CoMnV4O12 (space group C2/m) (temperature: 300) was studied in Boltzmann equation in the hybrid HSE06, where its mean width of the phonons, as a share of their frequency, in HSE06 at 300 K equals 10.7 %. Within Boltzmann equation in the hybrid HSE06, Mn3(AsO4)2 (space group I-4) (temperature: 300) is found to have a mean width of the phonons, as a share of their frequency, in HSE06 at 300 K of 3.8 % and a share of the lattice thermal conductivity that is tunnelling between modes at 300 K by the Boltzmann equation in HSE06 of 45.29 %.